Simulation summary

Re2TcO6 (P-31m) | DFT (r2SCAN) | energy above competing phases 36 meV/atom